First-principles data

1. CsCuSe (space group P6_3/mmc), on the lattice of TlCuSe: DFT-LDA calculated lowest direct band-gap energy E_dir 1.170 eV
2. AgHgAl2O4 (space group P-6m2): SCAN density of states within about 0.2 eV of the Fermi energy 0.385 states/eV per atom
3. ordered Si0.5Sn0.5 (space group P6_3mc), +1% biaxial strain in the (0001) plane: B3PW91 calculated lowest direct band-gap energy E_dir 1.031 eV
4. Sc5Ag4In (space group P4/mmm): SevenNet-l3i5 (machine-learned potential) (remark: without LO-TO splitting) highest Γ-point phonon frequency 185 1/cm